DFT (PBE) gives SrLa2O4 in Cmcm a bulk modulus K of 90 GPa.
MACE-MPA-0 (machine-learned potential) gives orthorhombic Ba<sub>2</sub>OI<sub>2</sub> in Ibam, #72 a bulk modulus K of 23 GPa.
DFT (PBE) gives rhombohedral ordered GaAl<sub>0.5</sub>In<sub>0.5</sub>O<sub>3</sub> in R3, #146 a bulk modulus K of 185 GPa.
DFT (PBE) predicts that ZnCdO2 in P-4m2 has a bulk modulus K of 109 GPa.
PET-OMat-S+D3(BJ) (machine-learned potential) gives cubic NiMg<sub>3</sub>K<sub>4</sub>F<sub>12</sub> in Im-3m, #229 a bulk modulus K of 73 GPa.
DFT (PBEsol) predicts that tetragonal ordered In<sub>0.2</sub>Ga<sub>0.8</sub>As in I-4, #82 has a bulk modulus K of 68 GPa.
DFT (PBEsol) gives cubic BaSnO3 in Pm-3m a bulk modulus K of 150 GPa. Experimentally, it has a bulk modulus of 146 GPa (cubic, ceramic).
PET-OMAD-S (machine-learned potential) gives defect chalcopyrite In<sub>2</sub>CdSe<sub>4</sub> a bulk modulus K of 28 GPa.
SevenNet-l3i5 (machine-learned potential) gives orthorhombic Pt<sub>2</sub>Pd<sub>3</sub>NiSi<sub>3</sub> in Amm2, #38 a bulk modulus K of 191 GPa.
MACE-MPA-0+D3(BJ) (machine-learned potential) predicts that TiSiN2O in Cc (remark: doubtful: it relaxed to a cell whose proportions differ from the given one's by over 8%) has a bulk modulus K of 106 GPa.
SevenNet-0 (machine-learned potential) gives orthorhombic ordered Ta<sub>0.5</sub>Nb<sub>0.5</sub>As<sub>0.5</sub>P<sub>0.5</sub> in Imm2, #44 a bulk modulus K of 169 GPa.
DFT (r2SCAN) gives TaPO5 in P4/nmm a bulk modulus K of 146 GPa.
DFT (PBEsol) predicts that Na4Ag4SeSTe2 in I4mm has a bulk modulus K of 38 GPa.
rigid-ion Morse (force field) gives orthorhombic ordered Sn<sub>0.5</sub>Si<sub>0.25</sub>Ge<sub>0.25</sub>O<sub>2</sub> in Immm, #71 a bulk modulus K of 253 GPa.
GFN1-xTB (tight binding) gives Be6TeSe5 in Cm a bulk modulus K of 87 GPa.
r²SCAN+rVV10 gives cubic Au in Fm-3m, #225 a bulk modulus K of 168 GPa. In the lab, it shows a bulk modulus of 173.5 GPa (fcc, 298 K).